{"compound": "Al7N2P3As2", "space_group": "Cm", "method": "SevenNet-0 (machine-learned potential)", "lowest optical phonon frequency at Γ (imaginary shown as negative) [cm-1]": 84.77}